Simulation summary

Crystal, System, Functional, Remark, "Ir 4f7/2 binding energy (referenced to the Fermi level, calibrated to one measured line) [eV]", Iridium 4f7/2 core-electron binding energy shift (ΔCEBE) from the same level in the substrate [eV], "Ir 4f7/2 XPS shift due to initial-state effects, measured from the substrate's own peak [eV]", Final-state (screening) contribution to the Ir 4f7/2 binding energy shift from the substrate line [eV]
bare (111)-oriented iridium surface, "surface Ir atom (bonded to 9 Ir, and to Cl of the adsorbate; 0.1 Å above the adsorbate-free surface's top heavy atom; one of 2 alike) beside intact adsorbed TaCl5, adsorbed at an areal density of 0.98/nm²", r2SCAN ΔSCF on r2SCAN+rVV10 geometries, "its lab check passed, but had no case like this", 60.61, -0.20, -0.25, 0.05